{"formula": "monoclinic Ca₂UO₅", "sg": "P2₁/c", "xc": "DFT (r2SCAN)", "single-crystal elastic constant C46 [GPa]": 0.7}
{"formula": "monoclinic C₃H₅KO₄", "sg": "P2₁/c", "xc": "r²SCAN+rVV10", "single-crystal elastic constant C44 [GPa]": 11.7, "single-crystal elastic constant C55 [GPa]": 10.3, "single-crystal elastic constant C66 [GPa]": 12.0, "single-crystal elastic constant C15 [GPa]": -8.4, "single-crystal elastic constant C25 [GPa]": -3.3, "single-crystal elastic constant C35 [GPa]": -5.2}